First-principles data

rev-vdW-DF2//r2SCAN+rVV10 gives the reaction H* + H* → H2(g) (recombinative desorption) at an adatom and the nearest rest atom (Ge-H and Sn-H) on otherwise clean Ge(111)-(2×2) with adatoms (surface cell area 1.66 nm²) (remark: r2SCAN+rVV10 missed its lab check on barriers) an activation energy of 0.91 eV and a reverse activation energy from the adsorbed products of 1.15 eV.

r2SCAN+rVV10 predicts that GaN(0001) with every outermost Ga singly capped (NH₂:NH₃ = 3:1), after adsorptive uptake of 7.6 HF nm⁻² (surface unit cell of 1.05 nm²) (remark: from a provisional projection; the polar slab has an unscreened field) has an average H–N ICOHP of added H bonded to 1 N of -8.58 eV and an average covalent bond order ICOBI between H and N for newly added H bonded to 1 N of 0.83.

ωB97X-D3(BJ) gives the reaction of RuCl₂(CO)₃ with HCOOH to form Ru(HCOO)Cl(CO)₃ and HCl in the gas phase a ΔS‡(298 K, 1 bar) relative to separated reactants on the singlet surface of -183.3 J/(mol K) and a ZPE correction to the singlet barrier height measured from the isolated reactants of -9.2 kJ/mol.

ωB97M-V/C-PCM//B3LYP-D4 predicts that the breaking of the Si-Si bond in SiH₂-SiH₂ by HF₂⁻ in water (amorphous silicon modeled as the ring SiH₂(SiH₂)₅) (3 additional explicit water molecules, 1 M etchant, associative mechanism) (remark: this method missed its lab check; the change with temperature is unreliable) has a log10(k_Eyring/s⁻¹) per bond at 80 °C with 1 mol/L etchant of -4.5.

DFT (r2SCAN) predicts that a Ga atom (bonded to 5 O; 3.89 Å from the defect) at an O vacancy holding one H (charge +1; as H on metal; the missing O was bonded to 1 In and 2 Ga; nearest metals Ga at 1.8 Å, Ga at 1.9 Å, In at 2.1 Å, Ga at 3.0 Å and Ga at 3.3 Å) in In-Ga-O in the amorphous phase (In:Ga at. ratio 1:2) (remark: such values missed their lab check; a learned potential made the glass) has a nuclear quadrupole coupling constant C_Q of ⁷¹Ga of 9.6 MHz and a quadrupole asymmetry parameter η of 0.86.

rev-vdW-DF2//r2SCAN+rVV10 gives the removal of one surface atom as SnBr4(g) on initially clean rutile SnO₂(110) with 2.3 O atoms per nm² each replaced by 2 Br atoms (surface unit cell of 1.29 nm²) (remark: not checked against measurements; an upper bound; sensitive to the slab's thickness) an energy of removal at the most favourable site found, using surface ligands where any are needed of 7.13 eV.

HSE06-D3(BJ)//r2SCAN+rVV10 predicts that the etch step (*GeH)(*Si)2Si(OH) + HCl(g) → (*GeH)(*Si)SiCl(OH) + *SiH (HCl breaking the Si-Si back bond) on Si0.5Ge0.5(100), with OH on each dimer's Si and H on its Ge, on alternate sides of the row (at a site where one Si atom starts bonded to O at 1.66, Si at 2.35, Si at 2.37, Ge at 2.47 Å, 1.22 nm² cell) (remark: not checked against measurements; one random arrangement of the alloy) has an initial-state adsorption energy E_ads (negative values indicate binding) of -0.50 eV and a reaction energy from the separated reactants to the product of -0.59 eV.

PBEsol ΔSCF on r2SCAN+rVV10 geometries predicts that an F atom (bonded to W, and to 2 Co of the surface) of intact adsorbed WF6 on bare Co(0001) (coverage 1.19 per nm²) (remark: not checked against measurements; partly dissociated, with a bond stretched by over 18%) has a ΔBE(F 1s) vs. F bonded to W in WF₆(g) (adsorbate-free surface work function Φ added) of -4.47 eV.

DFT (r2SCAN) predicts that an In atom (bonded to 4 O and 1 H; to 4 O without the defect; 2.21 Å from the defect) at interstitial H (charge -1; as H on metal; nearest metals Ga at 1.6 Å, In at 2.2 Å, Zn at 2.6 Å, Zn at 2.7 Å and Ga at 3.6 Å) in non-crystalline In–Ga–Zn oxide with [In]:[Ga]:[Zn] = 1:1:2 (remark: such values missed their lab check, which had only other elements; a learned potential made the glass; usually not the lowest form at this charge; includes a lasting rearrangement of the glass) has an indium-115 quadrupolar coupling C_Q of 242 MHz and a quadrupole asymmetry parameter η of 0.88.

DFT (r2SCAN) gives an O atom (bonded to 3 Ga; 2.69 Å from the defect) at an O vacancy holding one H (charge -1; as H on metal; the missing O was bonded to 1 In and 2 Ga; nearest metals In at 1.7 Å, Ga at 1.9 Å, Ga at 1.9 Å, Ga at 3.2 Å and Ga at 3.6 Å) in non-crystalline In–Ga–Zn oxide with [In]:[Ga]:[Zn] = 1:4:1 (remark: such values missed their lab check; a learned potential made the glass; metals trap two of the electrons, and in HSE06 such forms are almost never as stable as charge +1) a ¹⁷O quadrupole coupling C_Q (eQV_zz/h) of 5.75 MHz and a quadrupole asymmetry parameter η of 0.25.

hybrid DFT (HSE06) gives the W-La pair (WHf–LaHf) in HfO₄Zr in No. 7 (polar orthorhombic phase, Hf and Zr in alternate (001) planes, charge -2, spin 3/2, about C1 symmetry, nucleus: Hf with 7 O at 2.03 to 2.28 Å, 3.78 Å from the atom with the most spin) a net unpaired spin inside the atomic Voronoi polyhedron of 0.008 electrons and a d-projected spin magnetization within the atom's PAW sphere of 0.008 electrons.

DFT (r2SCAN) predicts that Hf on Zr's site next to Sc on Zr's site in monoclinic ZrO2 in P21/c (charge -1) has an avg. Bader charge (2 O sites, 1.4 Å from defect center) of -1.35 e, an avg. Bader charge (2 O sites, 2.4 Å from defect center) of -1.30 e, an avg. Bader charge (2 O sites, 2.9 Å from defect center) of -1.36 e, an atoms-in-molecules (AIM) charge of one oxygen atom 3.0 Å from the defect's center of -1.36 e, an atoms-in-molecules (AIM) charge of one oxygen atom 3.1 Å from the defect's center of -1.35 e and an avg. Bader charge (2 O sites, 3.3 Å from defect center) of -1.29 e.